Calculated properties

Compound  Symmetry  System  Theory  Remark  Result
antimony(III) iodide  -  sheet  LAK  -  ionization potential 6.35 eV
TiMo<sub>7</sub>  C2/m  -  RPBE  -  volume 16.0 Å3/atom
ScGaAl<sub>2</sub>N<sub>4</sub>  P-42m  +2.25% shear strain between [001] and [100]  LDA  -  CBM effective mass 0.90 m0
Ge3Si3N8  R3  on the lattice of Hf3Si3N8  HSE06@PBE  -  calculated band gap E<sub>g</sub> 1.62 eV
antifluorite dirubidium telluride  -  -  r²SCAN+D3(BJ)  -  Poisson's ratio (Hill) 0.321; longitudinal acoustic velocity (polycrystalline average) 2.513 km/s; polycrystalline shear wave velocity 1.290 km/s; Debye temperature (elastic) 116.1 K
Hf<sub>3</sub>TiNb<sub>2</sub>N<sub>6</sub>  C2/m  +3% uniaxial strain along [001], other dimensions held  PBE  -  DOS within ~0.4 eV of E<sub>F</sub> 0.380 states/eV per atom; E<sub>strained</sub> − E<sub>unstrained</sub> 13.04 meV per atom; uniaxial tensile stress (negative in compression) 12.32 GPa
AgCu2Sn  P-6m2  -  PBEsol  without LO-TO splitting  highest phonon wavenumber at q = 0 (without LO–TO splitting) 207 1/cm
molybdenum(IV) telluride  -  sheet, +3% biaxial strain in its plane  PBE  -  ionization potential 5.01 eV
HfSi<sub>5</sub>N<sub>8</sub>  Pm  -  PBE  doubtful: it includes the strain energy of another functional's geometry  formation energy -0.95 eV/atom
Cd<sub>2</sub>SSe  P-4m2  -3.6% biaxial strain in the (001) plane, other dimensions held  PBE+rVV10L  -  calculated band gap E<sub>g</sub> 0.76 eV
ZnSnBi<sub>2</sub>  R3m  -  PBEsol  -  lattice parameter along the a axis 4.590 angstrom; c lattice constant 22.11 angstrom; mass density 7.433 g/cm³; mean nearest-neighbor separation 2.767 angstrom
Pd<sub>3</sub>Bi<sub>2</sub>S<sub>2</sub>  C2/m  -  PBE  -  formation energy -0.35 eV/atom